At the r2SCAN+rVV10 level, MoLa3As5 (#11) shows a ΔE_f of -1.10 eV/atom.